Calculations on Ca<sub>2</sub>Sb<sub>2</sub>SeSr<sub>2</sub> (I4/mmm, no. 139) (on the lattice of Ba2Ca2Sb2Se) with WC yield a hole mass (harmonic mean over directions) of 0.221 m_e.